DFT-PBEsol gives Mg on the Sc site in ScAs (P63/mmc, no. 194) (1/16 substitution) an energy of substitution of 2.12 eV.
AM05 gives Sb on the Au site in AuHf2N (P63/mmc, no. 194) (1/8 substitution) (remark: doubtful: it includes the strain energy of another functional's geometry) an energy of substitution of -0.08 eV.